Formula; Space group; System; Method; Remark; Result; lab value
Al₂CoRu; #4; (100) in-plane biaxial strain of -1.5%; LDA; -; "DOS within ~0.2 eV of EF 0.757 states/eV per atom; strain-induced change in total energy 6.246 meV/atom; average in-plane stress (tensile positive) -5.380 GPa"; -
Co₂ThGe₂; #129; ferromagnetic (100) sheets with alternating magnetization; PBEsol; -; "DOS within ~0.2 eV of EF 0.915 states/eV per atom; relative energy (reference: run with ferromagnetic initial moments) 1.28 meV per Co atom"; -
ScInO3; R32; +3% biaxial strain in the (0001) plane, other dimensions held; optB86b-vdW; doubtful; hole conductivity effective mass (directional harmonic mean) 1.562 m₀; -
NaI (sodium iodide); #225; (110) in-plane biaxial strain of +0.8%; PBEsol; -; ε(0) 7.4; unstrained NaI (Fm-3m): static permittivity 7.304 (300 K)
Ga2PSb; P-4m2; -; PBEsol; -; compression modulus 65 GPa; -
ZnCdSSe; #26; [010] axis strained uniaxially by -1.2%; PBEsol; -; "unit-cell edge length a 4.015 angstrom; b-axis length 6.959 angstrom; c 6.688 angstrom; density ρ 5.134 g cm⁻³; average nearest-neighbor distance 2.415 angstrom; minimum first-shell coordination distance d_min of Cd 2.522 angstrom"; -
ordered ZnS₀.₇₅Se₀.₂₅; #156; +2% uniaxial deformation along [0001], cell otherwise fixed; PBE; -; electron effective mass 0.16 m₀; -
NbWS4; -; sheet, +1.5% biaxial strain in its plane; GFN1-xTB (tight binding); -; "DOS within ~0.2 eV of EF 0.863 states/eV per atom; strain-induced change in total energy 4.740 meV/atom; mean normal membrane stress (tension positive) 1.399 N/m"; -